rev-vdW-DF2 gives AuClF (space group I-42d) a volumetric mass density of 6.64 g/cc.

PBE predicts that Ac3Pd4Bi (space group P-6, No. 174) has a volumetric mass density of 10.15 g/cc, an energy relative to competing phases of 77 meV/atom, a cohesive energy E_c of 4.34 eV per atom and a DOS at E_F of 0.54 per eV per atom.